Computed values

* amorphous HfO2 with 6.7 OH per nm², HfCl4 adsorbed on a full inhibitor layer of phenylphosphonic acid (bound by PhPO3H2 + OH* → PC6H5O3* + H* + H2O; 3.3 per nm²), less one molecule per cell,, 1.19 nm² cell: rev-vdW-DF2//r2SCAN+rVV10 (remark: not checked against measurements; includes a rearrangement of the surface; one patch of a glass that a learned potential made) molecular ΔE_ads (negative for binding) -1.30 eV
* bare TiN(100), reaction Ru(tmm)(CO)3 → Ru(tmm)(CO)2* + CO* (Ru(tmm)(CO)3 = tricarbonyl(trimethylenemethane)ruthenium) at a full inhibitor layer of iodoethane (bound by EtI → C2H5* + I*; 1.7 per nm²), less one molecule per cell,, 1.78 nm² cell, gas at 10 Pa: transition-state theory on optB88-vdW//r2SCAN+rVV10 (remark: not checked against measurements; an unconfirmed saddle; its electronic state is in doubt; the product can fall back, so it assumes a further step that takes 1 s; with estimated vibrations) log10(r_net / s⁻¹) per site at 150 °C, competing reactions neglected 3.0, log10(r_net / s⁻¹) per site at 250 °C, competing reactions neglected 1.7, log10(r_net / s⁻¹) per site at 350 °C, competing reactions neglected -0.6
* clean W(110), HfCl4 adsorbed on a full inhibitor layer of benzenethiol (bound by PhSH → C6H5S* + ½ H2; 2.0 per nm²), less one molecule per cell,, 1.48 nm² of surface per supercell: rev-vdW-DF2//r2SCAN+rVV10 (remark: not checked against measurements) molecular ΔE_ads (negative for binding) -2.85 eV
* amorphous SiO2 film surface with an areal OH density of 4.1/nm², reaction [C7H5O2]* + Ru(tmm)(CO)3 → [C7H5O2]Ru(tmm)(CO)2* + CO (Ru(tmm)(CO)3 = tricarbonyl(trimethylenemethane)ruthenium) at a full inhibitor layer of benzoic acid (bound by PhCOOH + OH* → C7H5O2* + H2O; 3.4 per nm²), less one molecule per cell,, surface cell area 1.45 nm², p = 10 Pa: transition-state theory on HSE06-D3(BJ)//r2SCAN+rVV10 (remark: not checked against measurements; one patch of a glass that a learned potential made; the slab has a lower form; with estimated vibrations) Arrhenius-form activation energy for release of the gaseous product from the surface at 250 °C 0.12 eV, log10 of the desorption rate constant of the gaseous product in s⁻¹ at 250 °C 11.8